Calculated properties

At the DFT-r2SCAN level, Ti2Ta3V3 (Immm) shows a longest distance from V to its first shell of neighbours of 3.174 Å.

At the DFT-PBEsol level, Ba3Ta2O3S4 (P63) shows a volume of 22 Å³ per atom.

At the SevenNet-0 (machine-learned potential) level, BaCaScNbO6 (R3) shows an energy of formation of -3.1 eV per atom.

At the DFT-PBEsol level, CaCoFeGe2 (I-4m2) (fixed CaIrFeGe2 cell) shows a density of states within about 0.2 eV of the Fermi level of 0.632 states/eV per atom, a spin polarisation near the Fermi level of -28.15 %, a largest spin moment on one atom of 0.672 μB, a magnetocrystalline anisotropy per volume (positive for an easy axis) of -0.380 MJ/m³ and an orbital moment of the most magnetic element of 0.019 μB.

According to DFT-HSE06, ordered Ag2Sn0.5Si0.5S3 (Cm) (applied [100]–[010] shear of +1.5%) (remark: doubtful: the result may have an error that comes from the set-up or the analysis) has a longest distance from S to its first shell of neighbours of 2.601 Å.

At the DFT-PBEsol level, Zn8S6TeSe (Pm) shows an energy of formation of -0.7 eV per atom.

At the DFT-PBEsol level, ordered Ba1.5Sr0.5GeO4 (Amm2) shows a volume of 14 Å³ per atom.

At the DFT (LDA) level, C11H17NO3 (P1) shows a calculated smallest direct gap of 4.138 eV.

According to PBEsol+D3, ordered GaP0.4As0.2Sb0.4 (I-4m2) has an energy of formation of -0.2 eV per atom.

According to DFT-PBEsol, CmS2 (P21/m) (+1.6% uniaxial strain along [001]) has a volume of 20 Å³ per atom.

At the DFT-HSE06 level, MoAl5 (R32) shows an elastic constant C33 of 292.4 GPa, an elastic constant C44 of 105.2 GPa, a Poisson's ratio (Hill average) of 0.203, a longitudinal speed of sound in a polycrystal of 7.808 km/s, a transverse speed of sound in a polycrystal of 4.768 km/s and an elastic Debye temperature of 633.1 K.

At the DFT-r2SCAN level, Ta5VPd2 (P-4m2) shows an energy of formation of -0.2 eV per atom.

At the SevenNet-0 (machine-learned potential) level, YSc6InN8 (C2/m) (remark: without LO-TO splitting) shows a top optical phonon of 600 cm⁻¹.

According to DFT-r2SCAN, Nb8Ni3Pd (C2/m) has a bulk modulus of 191 GPa.

According to SevenNet-0 (machine-learned potential), BaSrAg2AsSb (Imm2) has an energy of formation of -0.8 eV per atom.

At the HISS level, Sc4SnSe3 (Cmmm) shows a volume of 21 Å³ per atom.

According to rVV10, V3ReS6Se2 (Imm2) has a net moment of 0.1 μB per atom.

According to PBEsol+DMFT, ZrFe2Sb (P6_3/mmc) (remark: not the ground state) has a largest lasting moment of a d shell in the paramagnet of 1.135 μB, a largest instantaneous moment of a d shell of 2.043 μB and a mass enhancement of the quasiparticles of 2.686.

According to PBEsol+DMFT, Ni6ZnIn (P-6m2) has a largest lasting moment of a d shell in the paramagnet of 0.215 μB, a largest instantaneous moment of a d shell of 1.000 μB and a mass enhancement of the quasiparticles of 1.959.

At the r²SCAN0 level, ordered Cd0.5Hg0.5S0.25Se0.75 (P3m1) shows a calculated band gap of 1.5 eV.

According to BEEF-vdW, UIrSb (F-43m) has an elastic constant C12 of 86.54 GPa, an elastic constant C44 of 30.99 GPa, a largest spin moment on one atom of 2.055 μB, a Poisson's ratio (Hill average) of 0.359, a longitudinal speed of sound in a polycrystal of 3.639 km/s and a transverse speed of sound in a polycrystal of 1.707 km/s.

At the HSE12s level, KHgBr3 (Pm-3m) (remark: without LO-TO splitting) shows a top optical phonon of 141 cm⁻¹.

According to PET-OMAD-S (machine-learned potential), Al7PN2Sb4 (R3m) has a lowest optical phonon at the zone centre (negative if imaginary) of -62.94 cm⁻¹.

At the DFT-PBEsol level, Nb8Co4SnSb3 (Cm) (-1.2% biaxial strain in the (100) plane) shows a density of states within about 0.4 eV of the Fermi level of 0.924 states/eV per atom, an energy relative to the unstrained cell of 4.594 meV/atom and a mean in-plane stress, positive in tension of -2.860 GPa.

At the rVV10 level, C8H18N2O4 (C2/m) (remark: doubtful) shows a hole mass (harmonic mean over directions) of 3.787 m_e.

At the BEEF-vdW level, La3SnN2 (I4/mmm) (at 2 GPa) shows a calculated band gap of 0.0 eV.

According to MACE-MPA-0 (machine-learned potential), RhCo3Ag3Cu (P-4m2) has a volume of 14 Å³ per atom.

At the vdW-DF2 level, Mg6MnO8 (Fm-3m) (remark: doubtful) shows a mean electron mass of 3.20 electron masses.

At the TM level, ZrPtGe2 (P4/nmm) shows an energy of formation of -0.8 eV per atom.

According to PET-MAD-S 1.6 (machine-learned potential), InGa4P2Bi3 (Imm2) has a volume of 28 Å³ per atom.

At the PET-OMAD-S (machine-learned potential) level, ordered AlAs0.8Sb0.2 (R-3m) shows a lowest optical phonon at the zone centre (negative if imaginary) of 50.80 cm⁻¹.

According to HSEsol, Rh3ReAs4 (Pm) (+1% biaxial strain in the (001) plane) has a volume of 15 Å³ per atom.